Computed values

transition-state theory on optB88-vdW//r2SCAN+rVV10 gives (cyclopentadienyl)tris(dimethylamido)hafnium adsorbed on a full inhibitor layer of 1-octanethiol (bound by OctSH + OH* → C8H17S* + H2O; 4.2 per nm²), less one molecule per cell, on OH-terminated amorphous HfO2 (6.7 OH nm⁻²) (1.19 nm² supercell, gas pressure 10 Pa) (remark: not checked against measurements; one patch of a glass that a learned potential made; with estimated vibrations) a log10(θ) at adsorption-desorption equilibrium for the intact molecule, 250 °C, reactions ignored of -4.5.